Calculated properties

CH2CHCH(CH2)O* → CH2CHCHCH2* + O* on Ir(100) / harmonic transition-state theory on RPBE//rev-vdW-DF2 / lg(k_fwd/s⁻¹) at 200 °C 7.1 / lg(k_fwd/s⁻¹) at 300 °C 8.3 / lg(k_fwd/s⁻¹) at 400 °C 9.1 / base-10 logarithm of the per-site reverse rate constant in s⁻¹ at 300 °C and unit coverages 1.0
the reaction H2* → 2 H* on Si-terminated PtSi(011) (axes b < a < c) precovered with 11.4 F per nm², 1.58 nm² cell / r²SCAN+rVV10//rev-vdW-DF2 (remark: the same calculation in rev-vdW-DF2 missed its lab check on clean surfaces' barriers; the surface itself rearranges; the layer rearranges into a lower form than its reference; an adsorbed state may be short-lived; the layer has a lower arrangement that the search missed; counts from the reactant's rearranged layer; the search may have missed a lower arrangement of the layer; may include a further rebuilding of the surface; the layer is metastable) / forward activation barrier from the adsorbed reactant 1.30 eV
Co(0001) (clean surface), C atom (in CH3; bonded to 3 H, and to 3 Co of the surface) of the adsorbed product of the step OMe* → O* + CH3* (earlier: OMe is adsorbed alone), surface concentration Γ = 1.19 nm⁻² / RPBE ΔSCF on r²SCAN+rVV10 geometries (remark: the product may have lower forms) / C 1s binding energy (referenced to the Fermi level, calibrated to one measured line) 283.70 eV
GeSe2 (amorphous), reaction Se-Se + H2S → Se-SH + H-Se of one molecule with one Se-Se bond, at one 2.36 Å bond picked as typical, with the attacked Se bonded to 1 Ge and 1 Se, and the leaving Se to 1 Se and 1 Ge at an angle of 101° to the bond, with the molecule beside it, before it reacts / r²SCAN+rVV10 (remark: a learned potential made the glass) / partial charge of the attacked selenium from Bader analysis -0.22 e / net Bader charge on the departing Se -0.24 e / Bader charge of the molecule-derived S 0.05 e / QTAIM charge of the transferred H atom -0.01 e
In-Zn-O in the amorphous phase (In:Zn at. ratio 1:1), O atom (bonded to 1 In and 3 Zn; 3.43 Å from the defect) (the lower in coupling of 2 such) at an O vacancy holding one H (charge -1; as H on metal; the missing O was bonded to 1 In and 2 Zn; nearest metals Zn at 1.7 Å, In at 1.9 Å, Zn at 2.0 Å, Zn at 3.1 Å and Zn at 3.4 Å) / HSE06 on r²SCAN geometries (remark: such values missed their lab check; a learned potential made the glass; it may ionize in a larger cell; metals trap two of the electrons, and in HSE06 such forms are almost never as stable as charge +1) / C_Q (e²qQ/h) of ¹⁷O -2.06 MHz
0°-aligned CdCl2-on-SnSe2 heterobilayer in the AbC AbC registry, sites labeled bottom to top, uppercase for anions and lowercase for cations, strained to the same lattice parameter / r²SCAN+rVV10 (remark: not checked against measurements) / valence band edge position EV relative to E_vac above the slab (at 0.25 of the path from Γ to M) -6.267 eV / layer-projected weight of the valence band maximum (VBM) on layer 1 from the bottom 100 % / layer-projected weight of the valence band maximum (VBM) on layer 2 from the bottom 0.00 % / E_CBM(M) − E_vac (top side) -5.153 eV / layer 1 contribution to the CBM (layers counted from the bottom) 99 % / layer 2 contribution to the CBM (layers counted from the bottom) 1 %
ZrO2:(Sc,V) in the polar Pca2₁ phase, on 6.25% and 6.25% of cation sites respectively, mechanically free, single SQS configuration Zr28Sc2V2O64, uniform polarization flip, spacer layers turn polar and polar layers turn into spacers / DFT (PBEsol) (remark: not checked against measurements) / polarisation switching barrier 16.7 meV per formula unit / ΔE(reversed − initial), same dopant site occupancy -3.5 meV per formula unit / spontaneous polarisation along c, taken as half the switched charge 44.4 μC cm⁻²
Aurivillius-phase SrBi2Ta2O9 (Cmc21), cerium-on-tantalum substitution (Ce_Ta) / r2SCAN meta-GGA / minimum Ce–O interatomic distance in charge state +1 2.13 angstrom / Ce displacement from the ideal lattice site, charge state +1 0.24 angstrom / minimum Ce–O interatomic distance in charge state -1 2.11 angstrom / Ce displacement from the ideal lattice site, charge state -1 0.13 angstrom
gaseous InMeF(dmp), name: (3-dimethylaminopropyl)fluoro(methyl)indium / G0W0@ωB97X-D3(BJ)//ωB97X-D3(BJ) / negative of the energy of occupied level 1 relative to vacuum, counted from the highest, degenerate levels grouped 8.9 eV
bare TiN(100) surface, reacted HI (split into I (on Ti) and H (on Ti)), surface concentration Γ = 0.86 nm⁻² / r²SCAN on r²SCAN+rVV10 geometries (remark: other products may be lower) / work function (WF) of the surface with the adsorbed species 4.34 eV
zinc-blende GaAs (F-43m), gold-on-gallium substitution (Au_Ga), total magnetic moment 2 μB for q = 0 and 1 μB for q = -1 / HSE06 hybrid DFT (remark: the spin is unsure) / offset ΔQ of the potential energy curve minima for charge states 0 and -1 2.61 amu^½ Å / largest atomic displacement between the 0 and -1 charge states 0.09 angstrom
Si-I, platinum–lithium complex (Pt_Si–Li_i), total magnetic moment 1 μB for q = 0 and 2 μB for q = -1 / HISS + one-dimensional multiphonon theory with HSE06 coupling (remark: the spin is unsure; such values missed their lab check badly, and real capture can be far faster) / direct multiphonon-emission cross section for conduction-band electron capture at 300 K, q = 0 4.2e-17 cm²
GaN(10-10), with one F on each top Ga and one H on each top N, C atom (in C8H25HfN4; bonded to 3 H and N; one of 8 alike) of reacted Hf(NMe2)4 (turned into C8H25HfN4 (with H from the slab, on F)), surface concentration Γ = 1.01 nm⁻² / HSE06 ΔSCF on r²SCAN+rVV10 geometries (remark: its lab check passed, but had no case like this; other products may be lower) / C 1s core-level binding energy (CLBE, from the surface's pre-adsorption vacuum level, aligned to one measured peak) 291.40 eV
wurtzite-type MgO supercell (16 f.u.) with 8 Be substituting for Mg, one SQS supercell, lattice and ions fully relaxed / DFT (PBEsol) (remark: not checked against measurements; the rock-salt cell is probably only metastable; the rock-salt cell is far from its ideal form; the wurtzite cell's phonons weren't tested) / energy above the rock-salt phase -55.5 meV per formula unit
the second intermediate in the aqueous cleavage of the Si-Si bond of Si(SiH3)F2-SiH3 (a cluster model of silicon) by F⁻, 2 further explicit waters, etchant at 1 mol/L, associative path; at this point: with the bond broken and a new group on the center / ωB97M-V/SMD//B3LYP-D4 / IAO charge on the central Si atom 1.64 e / IAO charge on the leaving Si -0.28 e / Wiberg bond index of the newly formed Si–O bond 0.37
F-43m AlAs containing 6.8×10²⁰ cm⁻³ of Se_As defects (3.12% of As sites), without spin-orbit coupling, periodic arrangement of neutral dopant atoms, undoped bulk r2SCAN cell dimensions / r2SCAN meta-GGA (remark: not checked against measurements) / ratio of doped to pristine band group velocity at the Fermi level, with supercell folding corrected for 0.99 / retained spectral weight (unfolded band, Fermi surface) 93 % / projection of the band onto Se atoms at the Fermi surface 3.4 % / projected weight of the undoped band on the atom to be replaced, at the Fermi surface 1.3 %
orthorhombic Si2CN4 (Aea2), tungsten-on-carbon substitution (W_C) / HSE06 hybrid DFT (remark: spin-orbit coupling matters here, and is left out; less sure for a partly filled d or f shell; the carriers may be the host's own; a charge may not be stable; the host's gap may be too narrow) / ε(2-/3-) − Ev 5.07 eV / Ec − ε(2-/3-) 0.71 eV
the reaction CH3CH2I* → CH2CH2I* + H* on Mo(110) precovered with 8.9 Cl per nm², 1.12 nm² cell / RPBE//rev-vdW-DF2 (remark: the barrier may be too high, as the path starts above the reactants' lowest state; the layer rearranges into a higher form than its reference, and a lower one may exist; the reactant is unbound in this method, so this means little) / forward activation barrier from the adsorbed reactant 2.53 eV
ZrO2(-111) (monoclinic, hydroxylated, bridging OH at 4.5 nm⁻²), P atom (bonded to 3 O and C) of intact adsorbed BuPO3H2, surface concentration Γ = 0.75 nm⁻² / r²SCAN+rVV10 (remark: at best metastable, as a reacted form is lower) / shortest P–O bond 1.50 angstrom / d_max(P–O) 1.57 angstrom / d_P-C 1.78 angstrom / z coordinate relative to the highest non-hydrogen atom of the slab without adsorbate 1.8 angstrom
bare (010) β-Ga2O3, O atom (in C4H10AlO; bonded to C and Al, and to Ga of the surface) of reacted AlMe2(OiPr) (split into C4H10AlO (on Ga and O) and CH3 (on Ga)), surface concentration Γ = 0.73 nm⁻² / r²SCAN+rVV10 (remark: the surface is metastable, as it has a lower form; other products may be lower) / d_O-C 1.45 angstrom / d_O-Al 1.99 angstrom / O–Ga bond length to the surface 1.87 angstrom / z coordinate relative to the highest non-hydrogen atom of the slab without adsorbate 1.6 angstrom
amorphous In-Ga-Zn oxide (In:Ga:Zn = 3:1:1), In atom (bonded to 6 O; to 5 O without the defect; 2.45 Å from the defect) at interstitial H (charge -1; as a hydroxyl; nearest metals Zn at 2.3 Å, In at 2.4 Å, In at 2.5 Å, In at 3.0 Å and In at 3.2 Å) / r2SCAN meta-GGA (remark: such values missed their lab check, which had only other elements; a learned potential made the glass; it may ionize in a larger cell; metals trap two of the electrons, and in HSE06 such forms are almost never as stable as charge +1) / ¹¹⁵In C_Q -235 MHz / electric-field-gradient (EFG) asymmetry η 0.76
amorphous multicomponent oxide with In, Ga and Zn cations in a mole ratio of 1:3:6, O atom (bonded to 1 Ga and 2 Zn; 3.95 Å from the defect) at an O vacancy holding two H (charge +2; as one H on metal and a hydroxyl; the missing O was bonded to 2 Ga and 1 Zn; nearest metals Ga at 1.8 Å, Ga at 1.9 Å, Zn at 2.6 Å, Zn at 3.2 Å and Ga at 3.4 Å) / r2SCAN meta-GGA (remark: not checked against measurements; a learned potential made the glass; without the cell's charged background, about 0.2 eV higher per unit of positive charge; with the core hole its sign may differ) / initial-state ΔBE(O 1s) vs. the O mean in the defect-free film -0.06 eV / O 1s BE shift (initial state only, same atom, defective minus pristine) 0.18 eV
amorphous In-Ga-Zn oxide (In:Ga:Zn = 1:2:1), O atom (neighbours Ga at 1.85 Å (which has 5 O), Ga at 1.87 Å (5 O), In at 2.11 Å (6 O)), defect-free, quenched sample 7 / HSE06 ΔSCF on r²SCAN geometries (remark: not checked against measurements; a learned potential made the glass) / EB(O 1s) − ⟨EB(O 1s, defect-free film)⟩ -0.59 eV
trigonal Ta2C (P-3m1), vacancy-mediated migration of titanium, occupying the Ta lattice site, associated with a missing Ta atom / RPBE on r²SCAN geometries (remark: not checked against measurements; activation energies built on it missed their lab check) / barrier to migration parallel to the (001) plane 3.26 eV / upper bound on the migration barrier for three-dimensional diffusion 5.71 eV / maximum saddle-point energy of the dopant-moving jumps, with the lowest dopant–vacancy pair as zero 2.47 eV